{"compound": "a single Mg adatom at an A step (with a square microfacet) of Mg(0001)", "method": "r²SCAN+rVV10", "distance to the nearest Mg atom (at the step's foot) [Å]": 3.02, "magnitude of its Hirshfeld spin moment (at the step's foot) [μB]": 0.00}